compound & symmetry & case & theory & remark & result \\
\hline
clean GaN(10$\bar{1}$0) & - & surface Ga atom (bonded to 3 N, and to N of the adsorbate; level with the adsorbate-free surface's top heavy atom) beside intact adsorbed SiMe3(NMe2), adsorbed at an areal density of 1.01/nm² & PBEsol ΔSCF on r2SCAN+rVV10 geometries & its lab check passed, but had no case like this; its calibration, in a metal, may not carry over; at best metastable, as a reacted form is lower & BE(Ga 2p3/2) relative to E$_{vac}$ of the surface prior to adsorption (single-line experimental calibration) 1121.72 eV \\
SiH$_{3}$CH$_{3}$* → SiH$_{2}$CH$_{3}$* + H* on Si-precovered Co/Si-terminated CoSi(100) (13.7 Si/nm²) & - & simulation cell of 1.17 nm² in the surface plane & harmonic transition-state theory on optB88-vdW//rev-vdW-DF2 & the same calculation in rev-vdW-DF2 missed its lab check on clean surfaces' barriers & lg(k$_{fwd}$/s⁻¹) at 200 °C 4.5; lg(k$_{fwd}$/s⁻¹) at 300 °C 5.7; lg(k$_{fwd}$/s⁻¹) at 400 °C 6.6; base-10 logarithm of the per-site reverse rate constant in s⁻¹ at 300 °C and unit coverages -2.0; log10 of the reaction probability per incident gas molecule at 300 °C -5.5 \\
amorphous In-Ga-Zn-O (In:Ga:Zn = 2:1:2) & - & Zn atom (bonded to 3 O; to 4 O without the defect; 1.76 Å from the defect) at an O vacancy (charge 0; the missing O was bonded to 3 In and 1 Zn; nearest metals In at 1.7 Å, Zn at 1.8 Å, In at 2.1 Å, In at 2.6 Å and Zn at 3.5 Å) & LAK on r2SCAN geometries & such values missed their lab check; a learned potential made the glass; the sign means little, as η is near 1 & nuclear quadrupole coupling constant C_Q of ⁶⁷Zn -13.7 MHz \\
H-terminated Si(100)-(2×1) (one H per dimer atom) & - & etch step (*Si)2(*SiH)SiH + H2O2(g) → (*Si)2SiH(OH) + *SiH(OH) (H2O2 breaking the Si-Si dimer bond; biaxially strained by -2%), periodic slab with a lateral area of 1.14 nm² & rev-vdW-DF2//r2SCAN+rVV10 & not checked against measurements & ΔE$_{ads}$ prior to reaction (< 0 when bound) -0.22 eV; E(product) − E(separated reactants) -4.92 eV \\
MoF$_{5}$* → MoF$_{4}$* + F* on Mo(110) precovered with 3.6 C$_{2}$H$_{5}$/nm² & - & simulation cell of 1.12 nm² in the surface plane & rev-vdW-DF2 & this method missed its lab check on clean surfaces' barriers; the clean surface's value is doubtful & change in transition-state energy from the clean surface, with both energies relative to the gas 0.01 eV \\
gas-phase reaction MoCl4(NCMe)2 → MoCl4(NCMe) + MeCN & - & NCMe: acetonitrile & a collision-limit estimate on ωB97M-V//PBE0-D3(BJ) & not checked against measurements; at the collision or kT/h limit & upper limit of log10 k∞ (k∞ in s⁻¹) at 200 °C 13.0 \\
gas-phase reaction NbF$_{5}$(pyridine) + e⁻ → NbF$_{4}$(pyridine)⁺ + F⁻ + e⁻ & - & py: pyridine & B2GP-PLYP-D3(BJ)//ωB97X-D3(BJ) & not checked against measurements & reaction threshold energy from thermochemistry at 0 K 8.79 eV \\
TiN & Fm-3m & adsorbed atomic Cl on the (100) surface, unreconstructed, with the step along [010], on the vicinal (501) surface with terraces 10.5 Å wide, one Cl per 8.4 Å of step, with Cl at the step, bonded to 1 Ti of the step's edge and 1 Ti of the step's foot & PBEsol & not checked against measurements & ΔE vs. lowest-energy terrace site -0.91 eV \\
pristine Cu(111) slab & - & band of the in-plane vibration of H bonded to three Cu (the higher in wavenumber of 2 such; one mode per cell) at the reacting site after the step aniline → NHPh* + H* (aniline dissociates at a bond to H), lateral cell size 0.9 nm² & r2SCAN+rVV10 & not checked against measurements; the product may have lower forms & per-cell infrared absorption intensity for light polarized normal to the surface 0.1 km/mol \\
inverse spinel dizinc stannate & #91 & Ir dopant on a Zn site (Ir$_{\mathrm{Zn}}$), Wyckoff 4a site, 6-fold coordinated by O, mean neighbour distance 2.13 Å & DD-RSH-CAM + a hydrogenic model with r2SCAN's band mass & spin-orbit coupling matters here, and is left out; less sure for a partly filled d or f shell; the host's gap may be too wide & E(0/+) - E$_{VBM}$ 4.75 eV; E$_{CBM}$ - E(0/+) 0.03 eV \\
amorphous In-Ga-Zn-O (In:Ga:Zn = 1:1:4) & - & Zn atom (bonded to 3 O and 1 H; to 4 O without the defect; 1.67 Å from the defect) at an O vacancy holding two H (charge 0; as two H on metals; the missing O was bonded to 2 In and 2 Zn; nearest metals In at 2.0 Å, Zn at 2.1 Å, Zn at 2.2 Å, In at 2.9 Å and Ga at 3.1 Å) & HSE06 on r2SCAN geometries & such values missed their lab check; a learned potential made the glass & nuclear quadrupole coupling constant C_Q of ⁶⁷Zn 28.8 MHz \\
the reaction Co(CH3C(O)CC(CH3)O)* → Co* + CH3C(O)CC(CH3)O* on Co/Si-terminated CoSi2(110) & - & - & RPBE//rev-vdW-DF2 & this method puts whole depositions too far uphill; the surface itself rearranges & reaction energy at infinite separation of the adsorbed species -0.43 eV \\
titanium disilicide & #63 & Ag dopant on a Ti site (Ag$_{\mathrm{Ti}}$) & optB86b-vdW on r2SCAN geometries & not checked against measurements & defect formation energy of dissolved Ag, chemical potentials fixed by bulk Ag and bulk Ti 4.43 eV \\
amorphous In-Ga-Zn-O (In:Ga:Zn = 2:3:1) & - & Ga atom (bonded to 4 O; 3.80 Å from the defect) at an O vacancy with one H 2.0 Å away (charge -1; as H on metal; the missing O was bonded to 1 In and 2 Ga; the metals nearest to the vacant site are In at 1.5 Å, Ga at 2.0 Å, Ga at 2.6 Å, Zn at 3.3 Å and Ga at 3.4 Å) & r²SCAN & such values missed their lab check; a learned potential made the glass; it may ionize in a larger cell; metals trap two of the electrons, and in HSE06 such forms are almost never as stable as charge +1 & ⁷¹Ga QCC (C_Q) 28.1 MHz; EFG asymmetry parameter η 0.50 \\
transition state of the gas-phase reaction MoH2Cp2 + SiCl(OSiH3)3 → MoHCp2Cl + SiH(OSiH3)3 & - & singlet path; second reactant: a molecular model of a chloride; surface modeled: silica & ωB97X-D3(BJ) & - & magnitude of ν$_{imag}$ 205 cm⁻¹; r_Mo–Si (extra reactant–reactant bond) 3.55 Å; Mayer bond order of the additional Mo–Si bond between the two reactants 0.13; overall charge on the first reactant's atoms by Hirshfeld (stockholder) partitioning 0.53 e \\
amorphous Ga-Zn oxide (Ga:Zn = 1:2) & - & O atom (bonded to 2 Ga and 1 Zn; 2.80 Å from the defect) at interstitial H (charge -1; as H on metal; nearest metals Zn at 1.7 Å, Zn at 1.8 Å, Zn at 1.9 Å, Zn at 2.6 Å and Zn at 3.3 Å) & r²SCAN & such values missed their lab check; a learned potential made the glass; usually not the lowest form at this charge & ¹⁷O QCC (C_Q) 4.77 MHz; EFG asymmetry parameter η 0.25 \\